Calculated properties

Formula	Symmetry	Case	Theory	Remark	Result
one adsorbed Rh atom on an Ir(100) substrate	-	-	r2SCAN+rVV10	-	nearest-neighbor Ir distance at the saddle point of the minimum-barrier hop 2.37 angstrom; adatom z coordinate at the saddle point of the easiest hop, with the clean surface's topmost atom at z = 0 1.87 angstrom; atoms-in-molecules (AIM) charge at the saddle point of the minimum-barrier hop 0.12 e; abs(μ_spin) on the adatom (Hirshfeld, easiest-hop saddle) 0.90 Bohr magnetons
aqueous-phase Si–Br bond cleavage by H2O in a Si(SiH3)3–Br cluster representing silicon after halogen etching	-	3 further explicit waters, in pure water, associative path	B3LYP-D4/C-PCM	this method missed its lab check; rough, as its top isn't a saddle	Gibbs free energy increase at 25 °C between the two points that define the ωB97M-V barrier 30.8 kJ/mol
gas-phase dissociative ionization e⁻ + HfF3(NMe2) → HfF2(NMe2)⁺ + F + 2 e⁻	-	-	B2GP-PLYP-D3(BJ)//ωB97X-D3(BJ)	not checked against measurements	thermochemical onset at 0 K 13.68 eV
zinc-blende InAs	-	Er on In's site, neutral	PBEsol (partly with r2SCAN force constants) + T-matrix and Boltzmann transport	the same calculation in r2SCAN missed its lab check; the host's gap nearly or wholly closes in this functional	defect concentration at which κ_latt(300 K) is 10% below its defect-free value 6e+18 cm^-3; defect concentration at which κ_latt(300 K) is 50% below its defect-free value 1.3e+20 cm^-3
OSG (SiCOH) with a Si-CH2-Si to Si-O-Si ratio of 1:3 (Si32C16O48H32 cell)	-	one NO molecule	r2SCAN on r2SCAN+rVV10 geometries	not checked against measurements; the glass is a bond-switching model; the search can miss sites where the gas takes an electron or reacts	median percolation barrier for permeation through 5 glass cells, each measured from the free gas 0.56 eV
B19 AuCd	Pmma, no. 51	r2SCAN structure, axes b < a < c	PBEsol + Boltzmann transport with a constant mean free path	not checked against measurements	transverse orbital magnetoresistance Δρ/ρ at Bλ = 100 T nm (averaged over three axes) 1.5 %; transverse orbital magnetoresistance Δρ/ρ at Bλ = 1000 T nm (averaged over three axes) 31 %; longitudinal orbital MR ratio [ρ(B) − ρ(0)]/ρ(0) at Bℓ = 100 T nm, three-axis mean 0.52 %; longitudinal orbital MR ratio [ρ(B) − ρ(0)]/ρ(0) at Bℓ = 1000 T nm, three-axis mean 9.3 %
gas-phase reaction [GaI3]2 → 2 GaI3	-	-	a collision-limit estimate on PBE0-D3(BJ)	not checked against measurements	upper bound on log10(k∞/s⁻¹) at 200 °C 9.7; upper bound on log10(k∞/s⁻¹) at 300 °C 11.4; upper bound on log10(k∞/s⁻¹) at 400 °C 12.6
RhH(PF3)4(g) + 2 O2(g) → Rh(s) + 4 POF3(g) + (1/2) H2(g)	-	-	rev-vdW-DF2	this method missed its lab check, putting depositions too far uphill	electronic reaction energy ΔEr -9.19 eV; reaction Gibbs energy at 200 °C with all gaseous species at partial pressures of 1 bar -9.95 eV; reaction Gibbs energy at 300 °C with all gaseous species at partial pressures of 1 bar -10.10 eV; reaction Gibbs energy at 400 °C with all gaseous species at partial pressures of 1 bar -10.24 eV
gaseous AlCl2(OH)⁻	-	doublet, anion of: dichloro(hydroxo)aluminium	ωB97X-D3(BJ)	-	highest Hirshfeld atomic spin density on any Cl atom 0.09; integrated spin density on the OH ligand (Hirshfeld partitioning) 0.06
gas-phase reaction SiH3OCH(CH3)2 → SiH2OCH(CH3)2 + H	-	-	CCSD(T)//PBE0-D3(BJ)	not checked against measurements	ΔrH(298 K) 386.4 kJ/mol
D024 TiPt3	P63/mmc	r2SCAN structure	HSE06	-	ρλ along the a axis at constant λ 193 ×10⁻¹⁶ Ω m²; (ρ₀λ)_c, constant mean free path 63.6 ×10⁻¹⁶ Ω m²; ρ0λ from the directionally averaged conductivity in the constant-mean-free-path approximation 115 ×10⁻¹⁶ Ω m²
potassium interstitial in amorphous In2O3	-	Fermi level at mid-gap	PBEsol on r2SCAN geometries	not checked against measurements; a learned potential made the glass	charge state with the lowest formation energy 1 e
freestanding (010)-oriented HfO2 thin film 6 cation layers thick, cut from the ferroelectric orthorhombic Pca2_1 phase	-	polar axis c, 1×2 cell, bare	r2SCAN+rVV10	not checked against measurements	layer-resolved ECoN averaged over both slab faces, cation layer 1 from the surface 5.4; layer-resolved ECoN averaged over both slab faces, cation layer 2 from the surface 6.8; layer-resolved ECoN averaged over both slab faces, cation layer 3 from the surface 6.9
reaction of HF with SiHF3 in water to give SiF4 and H2	-	undissociated molecules at 1 mol/L in pure water, no explicit solvent	LC-ωPBE-D3(BJ)/SMD//B3LYP-D4	checked against only a few measurements; the continuum hydrates HF too weakly	ΔG at 25 °C -90.4 kJ/mol
adatom-bearing Ru(0001)	-	reaction Ru(CO)4* + CO(g) → Ru(CO)5* at the added Ru atom (originally bonded to 3 Ru), 1.57 nm² cell	RPBE//r2SCAN+rVV10	not checked against measurements; a state may be metastable; its electronic state is in doubt	energy change on ligand uptake -0.35 eV
single gas-phase pair of neutral Ti and Xe atoms	-	lowest electronic state found, relative to the separate atoms	scalar-relativistic Hartree-Fock	not checked against measurements	energy relative to the separated atoms at R = 2 Å 7.364 eV; energy relative to the separated atoms at R = 2.2 Å 4.165 eV; energy relative to the separated atoms at R = 2.4 Å 2.517 eV; energy relative to the separated atoms at R = 2.6 Å 1.640 eV; energy relative to the separated atoms at R = 2.8 Å 1.107 eV; energy relative to the separated atoms at R = 3 Å 0.779 eV
the gas-phase reaction TaF4(NEtMe) → TaF4 + NEtMe	-	-	r2SCAN-D4//PBE0-D3(BJ)	not checked against measurements	reaction enthalpy for bond cleavage at 298 K 341.6 kJ/mol
Si-I	-	(O_i–V_Si) defect complex, in its lowest form at each charge	HSE06	-	lowest principal value of the elastic dipole tensor for q = -1, EF = E_VBM (positive = expansive) -16.8 eV; middle principal elastic dipole moment at charge -1, Fermi level at VBM (sign convention: positive expands the crystal) -5.8 eV; largest eigenvalue of the defect force-dipole tensor at charge -1, with the Fermi level at the valence band edge (positive when the defect expands the lattice) 1.2 eV
gas-phase reaction CH3CHNH → CH3CN + H2	-	-	transition-state theory on ωB97M(2)//PBE0-D3(BJ) with Lindemann falloff	the same calculation in ωB97M-V missed its lab check on main-group rates	common logarithm of the gas-phase rate coefficient in s⁻¹ at 300 °C, N2 pressure 100 Pa -22.2
lanthanum interstitial in amorphous La2O3	-	charge +3, mean over cells	r2SCAN	a learned potential made the glass; a saddle is unconfirmed	Bader charge of La at the transition state of migration 1.99 e; net spin moment at the migration saddle point 0 Bohr magnetons; minimum La–neighbour separation at the saddle point of the migration path 2.19 angstrom; transition-state strain energy of the glass matrix for migration 6.69 eV
the gas-phase dissociation InCl3 → InCl2 + Cl	-	-	PBE0-D3(BJ)//ωB97X-D3(BJ)	not checked against measurements	bond strength (BDE, 0 K) 3.59 eV
wurtzite AlN	-	point defect Cl_N, charge +2, no free-carrier scattering, 1e20 defects/cm³, averaged over directions	r2SCAN + T-matrix and Boltzmann transport	this method missed its lab check on dopants that give free carriers; the defect's scattering is probably a little low	lattice thermal conductivity κL at 300 K including only the force-constant perturbation of the defect 196 W m⁻¹ K⁻¹
beta-Ga2O3	C2/m	interstitial C, net spin 1 μB at charge +3 and 0 μB at charge +2, in a metastable form at charge +2	HSE06	one charge is never the lowest (negative U); a lower electronic state was found; the host also self-traps holes; such energies were too low in their lab check	vertical optical emission energy, defect to valence band, charge +2 before capture 0.11 eV
aqueous-phase ligand substitution [Cd(H2O)7]²⁺ + C2H4NO2⁻ → [Cd(C2H4NO2)(H2O)4]⁺ + 3 H2O	-	ligand, in any protonation state: glycinate	ωB97M-V/SMD//B3LYP-D4 with no outer waters	this method missed its lab check; the method's mean absolute error on like measurements is 8.1 log units	log K for binding at 25 °C 12.6; ΔG°_rxn(25 °C) -72.1 kJ/mol